process HOCl + GeH₄ → HCl + GeH₃(OH) in the aqueous phase, undissociated solutes at 1 mol L⁻¹ in pure water, no explicit solvent molecules
functional: LC-ωPBE-D3(BJ)/SMD//B3LYP-D4
remark: checked against only a few measurements
change in Gibbs energy on reaction at 25 °C: -275.9 kJ mol⁻¹

lutetium–mercury neutral-atom pair in isolation, head-on approach along the lowest potential curve found, at the stated c.m. energy
functional: scalar-relativistic LDA
remark: not checked against measurements
distance of closest approach at 1000 eV: 0.768 Å
distance of closest approach at 3000 eV: 0.583 Å

amorphous In-Ga oxide (In:Ga = 1:1), Ga atom (bonded to 4 O at 1.79 to 1.89 Å) (the lower in coupling of 2 such), defect-free, quenched sample 5
functional: HSE06 on r2SCAN geometries
remark: such values missed their lab check; a learned potential made the glass
⁷¹Ga quadrupole coupling constant (C_Q): -21.6 MHz

diamond cubic Si, defect pair of substitutional Bi and substitutional Pt, charge 0, spin 1/2, about Cs symmetry, nucleus: Si with 3 Si at 2.34 Å and 1 Bi at 2.63 Å, 4.43 Å from the atom with the most spin
functional: HSE06 hybrid DFT
remark: the ground state is unsure; the isotropic part lacks core polarization
smallest-magnitude principal value of the ²⁹Si hyperfine tensor: -8.10 MHz
intermediate-magnitude principal value of the ²⁹Si hyperfine tensor: -9.10 MHz
²⁹Si HF tensor principal value A_ii (largest in magnitude): -30.6 MHz